Simulation summary

Formula  Symmetry  System  Theory  Result
orthorhombic NbCaO₃  -  -  r²SCAN  linear strain along a (%) per 1% increase in volume 0.30; Δb/b (%) per 1% ΔV/V 0.34; percentage change in lattice constant c for a volume change of 1% 0.37
La2NiSnO6  P21/c  -  r2SCAN+U  linear strain along a (%) per 1% increase in volume 0.25; Δb/b (%) per 1% ΔV/V 0.42; percentage change in lattice constant c for a volume change of 1% 0.30
CaBaTe₄  P4/nbm  electron transport  HSE06+SOC  thermoelectric power (TEP) at 900 K with doping of 1e+18 per cubic centimetre -262 uV/K; thermoelectric power (TEP) at 900 K with doping of 1e+19 per cubic centimetre -554 uV/K; thermoelectric power (TEP) at 900 K with doping of 1e+20 per cubic centimetre -376 uV/K; thermoelectric power (TEP) at 900 K with doping of 1e+21 per cubic centimetre -187 uV/K
mercury(I) nitrite  P2₁/c  -  r2SCAN+rVV10  specific heat at constant volume at 298 K 0.301 J g⁻¹ K⁻¹